Simulation summary

Crystal & System & Functional & Remark & Result \\
\hline
the aqueous cleavage of the Si-N bond of Si(NH2)2F-N(SiH3)2 (a cluster model of silicon nitride) by water (helped by NH3) & 3 further explicit waters, etchant at 1 mol/L, associative path & ωB97M-V/SMD//B3LYP-D4 & this method missed its lab check & electronic energy of the pre-reaction complex with respect to the separated reactants -35.2 kJ/mol; ΔE$_{elec}$ of TS1 (Si-O formation) vs. separated reactants -26.0 kJ/mol; electronic energy change from the separated reactants to the first intermediate (adduct) -43.5 kJ/mol; electronic energy of the second transition state (hydrogen transfer) with respect to the isolated reactants -40.4 kJ/mol; electronic energy of the second intermediate (adduct) relative to the isolated reactants -64.6 kJ/mol; E$_{elec}$(TS3, H transfer) − ΣE_elec(isolated reactants) -47.1 kJ/mol \\
aqueous-phase scission of the Si-C linkage by OH⁻ in the Si(OH)$_3$-CH$_3$ cluster representing an organosilicate low-κ dielectric & associative pathway, 6 additional explicit waters, etchant concentration 1 mol/L & ωB97M-V/SMD//B3LYP-D4 & this method missed its lab check & electronic energy of the pre-reaction complex with respect to the separated reactants -76.5 kJ/mol; electronic energy of the first transition structure (Si–O formation accompanied by H transfer) measured from the reactants at infinite separation -13.2 kJ/mol; relative electronic energy of the adduct intermediate (separated reactants set to zero) -39.6 kJ/mol; electronic energy of the second transition state (Si–C bond breaking with hydrogen transfer) with respect to the isolated reactants 60.4 kJ/mol; electronic energy of the post-reaction complex with respect to the separated reactants -163.7 kJ/mol \\
water-induced Si–O bond scission in aqueous Si(OH)$_2$F-OSiH$_3$ (a molecular model of SiO$_2$) & in neat water with 6 additional explicit waters, associative route & ωB97M-V/SMD//B3LYP-D4 & this method missed its lab check & electronic energy of the pre-reaction complex with respect to the separated reactants -54.1 kJ/mol; ΔE$_{elec}$ of TS1 (Si-O formation) vs. separated reactants -30.8 kJ/mol; electronic energy change from the separated reactants to the first intermediate (adduct) -38.4 kJ/mol; electronic energy of the second transition state (hydrogen transfer) with respect to the isolated reactants -22.6 kJ/mol; electronic energy of the second intermediate (adduct) relative to the isolated reactants -32.3 kJ/mol; E$_{elec}$(TS3, H transfer) − ΣE_elec(isolated reactants) -17.4 kJ/mol \\
aqueous PAA/HF oxidation of the Si-H bond, with Si(SiH$_3$)$_2$F-H as a cluster model of silicon & stepwise oxidation mechanism, with 3 additional explicit waters, etchant as a preformed complex at 1 M & ωB97M-V/SMD//B3LYP-D4 & this method missed its lab check & electronic energy of the pre-reaction complex with respect to the separated reactants -31.1 kJ/mol; electronic energy of the first transition structure (Si–O formation accompanied by H transfer) measured from the reactants at infinite separation -16.1 kJ/mol; relative electronic energy of the adduct intermediate (separated reactants set to zero) -14.8 kJ/mol; electronic energy of the second transition state relative to the separated reactants (H-O forms, Si-H breaks, O-O breaks and 2 H transfers) 43.3 kJ/mol; electronic energy of the post-reaction complex with respect to the separated reactants -484.7 kJ/mol \\
GeH(SiH$_3$)$_2$-H + H$_2$SO$_5$ reaction (aqueous Ge-H oxidation, cluster model of SiGe) & one-step oxidation mechanism, with 3 additional explicit waters, etchant as a preformed complex at 1 M & ωB97M-V/SMD//B3LYP-D4 & this method missed its lab check & electronic energy of the pre-reaction complex with respect to the separated reactants -16.5 kJ/mol; electronic energy of the post-reaction complex with respect to the separated reactants -411.7 kJ/mol \\
the aqueous cleavage of the Si-C bond of SiF3-C2H5 (a cluster model of a low-k film, as made or after a plasma) by HF2⁻ & 3 further explicit waters, etchant at 1 mol/L, associative path & ωB97M-V/SMD//B3LYP-D4 & this method missed its lab check & electronic energy of the pre-reaction complex with respect to the separated reactants -25.0 kJ/mol; ΔE$_{elec}$ of TS1 (Si-F formation) vs. separated reactants -26.7 kJ/mol; electronic energy change from the separated reactants to the first intermediate (adduct) -59.9 kJ/mol; ΔE(TS2) relative to separated reactants, Si-F bond formation with H transfer -31.9 kJ/mol; electronic energy of the second intermediate (adduct) relative to the isolated reactants -43.0 kJ/mol; TS3 electronic energy referenced to the free reactants (Si-C bond-breaking and H-transfer step) 43.8 kJ/mol \\